orthorhombic Al₅InP₆ [C222], neutral indium self-interstitial, relative to the pure elements, supercell of 24 atoms / revTPSS (remark: doubtful: it includes the strain energy of another functional's geometry) / E_f: 3.96 eV